formula & space group & system & method & remark & result \\
\hline
GaN & - & Mo_i, μ_tot(q = +2) = 2 μB, μ_tot(q = +1) = 1 μB & HISS & the carrier changes its orbital on the way; such barriers missed their lab check, and real ones can be far lower & classical electron capture barrier at charge +2 from the configuration coordinate diagram 0.11 eV; Marcus electron-capture barrier, q = +2 0.08 eV; Marcus barrier for valence-band hole capture by the +1 charge state 1.58 eV \\
monoclinic HfO2 & - & H_i-H_i complex, total magnetic moment 1 μB for q = -1 and 0 μB for q = -2, metastable configuration at q = -2 & hybrid DFT (HSE06) & one charge is never the lowest (negative U); the pair isn't bound at some charges; one vibration describes it poorly; such barriers missed their lab check, and real ones can be far lower & classical electron capture barrier at charge -1 from the configuration coordinate diagram 0.06 eV; Marcus electron-capture barrier, q = -1 0.02 eV \\
diamond cubic Si & Fd-3m & interstitial Ca, net spin 0 μB at charge +2 and 1 μB at charge +1 & hybrid DFT (HSE06) & from an extrapolated curve; such barriers missed their lab check, and real ones can be far lower & classical electron capture barrier at charge +2 from the configuration coordinate diagram 0.82 eV \\
beta-Si3N4 & P63/m & Ta on Si's site, net spin 0 μB at charge -1 and 1 μB at charge -2 & DD-r²SCAN & the spin is unsure; such barriers missed their lab check, and real ones can be far lower & classical electron capture barrier at charge -1 from the configuration coordinate diagram 0.08 eV; Marcus electron-capture barrier, q = -1 0.07 eV \\
4H-SiC & - & B_Si-V_Si complex, both defect sites at hexagonal (h) Si positions, net magnetization 2 μB in charge state -1 and 3 μB in charge state -2, with charge state -1 in a metastable structure & hybrid DFT (HSE06) & may be a broken-symmetry spin state; the spin is unsure; the pair isn't bound at some charges; such barriers missed their lab check, and real ones can be far lower & classical electron capture barrier at charge -1 from the configuration coordinate diagram 1.50 eV; Marcus electron-capture barrier, q = -1 1.44 eV \\
InGaZnO4 & P2/m & Hf_In-V_O complex, ordered cations, In site: 6 O, ⟨d⟩ = 2.19 Å, O site: 1 Ga + 3 In, ⟨d⟩ = 2.15 Å, M = 0 μB (q = +3) and 1 μB (q = +2) & hybrid DFT (HSE06) & one charge is never the lowest (negative U); the pair isn't bound at some charges; such barriers missed their lab check, and real ones can be far lower & classical hole-capture energy barrier from the crossing of the configuration-coordinate curves, initial charge +2 0.65 eV \\
monoclinic Ga2O3 & - & Cr_Ga, Ga site in a shell of 4 O, mean radius 1.84 Å, charge states +2 and +1 with net moments of 1 μB and 2 μB respectively, the +1 state being metastable & DFT (r2SCAN) & from an extrapolated curve; such barriers missed their lab check, and real ones can be far lower & classical electron capture barrier at charge +2 from the configuration coordinate diagram 0.37 eV \\
HfZrO4 & Pc & Pt_Hf, μ_tot(q = +1) = 1 μB, μ_tot(q = 0) = 0 μB & HISS & the host also self-traps holes; from an extrapolated curve; such barriers missed their lab check, and real ones can be far lower & classical hole-capture energy barrier from the crossing of the configuration-coordinate curves, initial charge 0 0.03 eV \\
α-quartz SiO2 & P3221 & Se on O's site, net spin 1 μB at charge -1 and 0 μB at charge -2, in a metastable form at charge -1 & DFT (r2SCAN) & one charge is never the lowest (negative U); such barriers missed their lab check, and real ones can be far lower & classical electron capture barrier at charge -1 from the configuration coordinate diagram 0.29 eV; Marcus electron-capture barrier, q = -1 0.35 eV \\
GaAs & - & vanadium substitutional on Ga, μ_tot(q = 0) = 2 μB, μ_tot(q = -1) = 3 μB & DD-r²SCAN & such barriers missed their lab check, and real ones can be far lower & classical electron capture barrier at charge 0 from the configuration coordinate diagram 0.00 eV; Marcus electron-capture barrier, q = 0 0.00 eV; Marcus barrier for valence-band hole capture by the -1 charge state 1.70 eV \\
sapphire (Al2O3) & - & Fe_Al, μ_tot(q = +2) = 3 μB, μ_tot(q = +1) = 2 μB & DD-r²SCAN & such barriers missed their lab check, and real ones can be far lower & classical hole-capture energy barrier from the crossing of the configuration-coordinate curves, initial charge +1 0.08 eV; Marcus barrier for valence-band hole capture by the +1 charge state 0.06 eV \\